compound & symmetry & case & theory & remark & result \\
\hline
non-crystalline In–Ga–Zn oxide with [In]:[Ga]:[Zn] = 2:3:1 & - & Ga atom (bonded to 5 O at 1.82 to 2.23 Å), melt-quench model no. 6, without defects & r2SCAN with semicore states & such values missed their lab check; a learned potential made the glass & quadrupole coupling C_Q of ⁷¹Ga 18.1 MHz \\
4H-carborundum & P6_3mc & Cl on the C site complexed with B on the C site (Cl(C)–B(C)), 4H polytype, charge +1, spin 1/2, on the hexagonal site of C and the quasi-cubic site of C, about Cs symmetry, nucleus: Si with 4 C at 1.88 to 1.91 Å and 1 Si at 2.61 Å, 2.61 Å from the atom with the most spin & HSE06 & - & net spin on the atom (in its Voronoi cell) 0.055 electrons; net s spin on the atom (in its PAW sphere) 0.002 electrons; net p spin on the atom (in its PAW sphere) 0.001 electrons; net d spin on the atom (in its PAW sphere) 0.015 electrons \\
amorphous organosilicate dielectric (SiCOH) containing one -CH3 group per silicon atom (simulated as Si22C22O33H66) & - & reaction Si-CH3 + HBr → Si-Br + CH4 of one molecule with one Si-CH3 bond, d(Si–C) = 1.84 Å for a single typical bond, Si–O = 1.63, 1.63, 1.63 Å and Si–C = 1.84 Å at the attacked Si, leaving C bound to 3 H and 1 Si at 111°, 111°, 111° to the bond & PBE0-D3(BJ) on r2SCAN+rVV10 geometries & the same calculation in r2SCAN+rVV10 missed its lab check on reaction energies; the glass is a bond-switching model & reaction energy (from the free gas and the empty glass, with the by-product removed to the gas, negative if favourable) -1.03 eV \\
α-aluminum(III) oxide & - & Mg on the Al site complexed with C on the O site (Mg(Al)–C(O)), charge 0, C1 symmetry, local vibrational mode: the only one & r²SCAN & its lab check passed, but had no case like this & isotope shift of the harmonic wavenumber (¹³C in place of ¹²C at the defect's C) -25.5 cm-1 \\
CoCp2 adsorbed on fluorinated rutile SnO2(110), with 4.7 terminal F and 4.7 bridging F per nm² & - & coverage 0.78 per nm², intact & r2SCAN+rVV10 & a self-trapped state could be lower; the gap nearly closes, so it's sensitive to the cell and method & shortest nonbonded distance from adsorbate H to surface Sn 3.30 Å; largest change in Co-C bond length on adsorption -0.102 Å; largest change in C-C bond length on adsorption 0.019 Å \\
an extra Pd atom in hydrogenated amorphous silicon carbonitride (SiCN:H) with 39% H & - & charge 0, mean over cells' lowest sites & r²SCAN & this method missed its lab check; the glass is a bond-switching model & distance from Pd to its nearest atom 1.69 Å \\
amorphous InZnO_x (In/Zn = 1/5) & - & Zn atom (bonded to 5 O; to 4 O without the defect; 3.86 Å from the defect) at interstitial H (charge -1; as H on metal; nearest metals Zn at 1.7 Å, In at 1.9 Å, In at 2.8 Å, Zn at 2.8 Å and Zn at 2.9 Å) & LAK on r2SCAN geometries & such values missed their lab check; a learned potential made the glass; usually not the lowest form at this charge & quadrupole coupling C_Q of ⁶⁷Zn -11.2 MHz \\
Rh(Me-amd)(CO)2(g) + CH3(g) → Rh(CH3NC(CH2)NCH3)(CO)2(g) + CH4(g) & - & Me-amd: N,N'-dimethylacetamidinate & PBE0-D3(BJ)//ωB97X-D3(BJ) & the same calculation in ωB97M-V missed its lab check on activation energies & activation enthalpy at 298 K (from separated reactants, doublet path) 24.7 kJ/mol \\
oxygen vacancy with incorporated nitrogen near the interface between amorphous Al2O3 and the amorphous InGaZnO4 beneath it & - & 0.6 angstroms inside the Al2O3 (amorphous) from interface 1 & HISS & one site in one model; a lower structure may be missing; the passivant doesn't stay bonded at the defect; includes a wider rearrangement of the stack; an unsure charge correction; its depth differs with its charge; not checked against measurements & binding energy (positive if bound) relative to a free N atom (Fermi level at the VBM of amorphous InGaZnO4) 8.94 eV; binding energy (positive if bound) relative to a free N atom (Fermi level at mid-gap of amorphous InGaZnO4) 3.61 eV \\
clean Cr2O3(01-12) surface & - & reaction Cr(CH3COO)* + CH3COOH(g) → Cr(CH3COO)2* + H* (on O) at a top Cr atom (originally bonded to 5 O), 1.32 nm^2 surface supercell & HSE06-D3(BJ)//r2SCAN+rVV10 & not checked against measurements; a state may be metastable & reaction energy of the ligand's uptake -2.11 eV \\
bare Co(0001) surface & - & ordered monolayer of the thiol C12H10S (R-SH → RS* + ½ H2, R = biphenyl-4-yl), Γ = 3.17 molecules nm⁻², 1/cell & rev-vdW-DF2 & this kind of calculation missed its lab check; such changes were mostly too negative & change in work function on coating -1.38 eV \\
Si (elemental silicon) & - & substitutional C atom complexed with a substitutional Bi atom (C(Si)–Bi(Si)), charge 0, spin 1/2, about C3v symmetry, nucleus: Si with 4 Si at 2.35 to 2.36 Å, 8.14 Å from the atom with the most spin, mean of 3 alike & r2SCAN on HSE06 geometries & - & net spin on the atom (in its Voronoi cell) 0.015 electrons \\
a single Al adatom at a B step (with a triangular microfacet) of Ir(111) & - & - & transition-state theory on PBEsol with r2SCAN+rVV10's prefactor & the same calculation in r2SCAN+rVV10 missed its lab check on barriers & rate per path of hopping on the terrace (25 °C) 1.7e+08 s⁻¹; rate per path of hopping on the terrace (100 °C) 1.3e+09 s⁻¹; rate per path of hopping on the terrace (250 °C) 1.4e+10 s⁻¹; rate per path of hopping on the terrace (400 °C) 5e+10 s⁻¹ \\
MgO (magnesium monoxide) & - & Mg vacancy complexed with Ga on the Mg site (V(Mg)–Ga(Mg)), minimum-energy configuration at every charge state & HSE06 & not checked against measurements & lowest principal value of the elastic dipole (positive if it expands the crystal) (charge -1, Fermi level at the valence band top) -0.5 eV; middle principal value of the elastic dipole (positive if it expands the crystal) (charge -1, Fermi level at the valence band top) 1.1 eV; highest principal value of the elastic dipole (positive if it expands the crystal) (charge -1, Fermi level at the valence band top) 1.3 eV \\
non-crystalline In–Ga–Zn oxide with [In]:[Ga]:[Zn] = 2:1:3 & - & O atom (neighbours Zn at 2.06 Å (which has 4 O), In at 2.20 Å (5 O), In at 2.24 Å (5 O), In at 2.53 Å (6 O), In at 2.54 Å (6 O); 2.89 Å from the defect) at an O vacancy with one H 2.1 Å away (charge 0; as H on metal; the missing O was bonded to 2 In, 1 Ga and 1 Zn; the metals nearest to the vacant site are In at 1.7 Å, In at 1.8 Å, Ga at 2.5 Å, Zn at 2.6 Å and Zn at 3.2 Å) & HSE06 on r2SCAN geometries & a learned potential made the glass; this form is never the stable one in HSE06 & net s spin on the atom (in its PAW sphere) 0.004 electrons; net p spin on the atom (in its PAW sphere) 0.053 electrons \\
PdSi & Pnma & rearranged defect that replaces one Si with N & r²SCAN & may depend on the cell's size & distance from the N defect atom to the nearest Pd site of the perfect lattice 1.22 Å \\